1. OH-terminated amorphous SiO2 (4.1 OH nm⁻²), (cyclopentadienyl)tris(dimethylamido)hafnium adsorbed on a full inhibitor layer of acetic acid (bound by AcOH + OH* → C2H3O2* + H2O; 3.4 per nm²), 1.45 nm² cell, gas at 10 Pa: transition-state theory on rev-vdW-DF2//r2SCAN+rVV10 (remark: not checked against measurements; one patch of a glass that a learned potential made; the slab has a lower form; with estimated vibrations) log10(equilibrium coverage) of the molecularly adsorbed species at 250 °C, as a fraction of sites and with reactions neglected -9.4